DFT results

Bi2Se2S (space group R3m, rhombohedral), V_S defect | DD-RSH-CAM (remark: further charges may be stable) | (2+/0) defect level above the top of the valence band 0.98 eV | (2+/0) defect level below the bottom of the conduction band 0.05 eV
Sr3YFeO6 (space group R-3c, rhombohedral) | r2SCAN+U | Néel point 4.3 K | TMF 6.4 K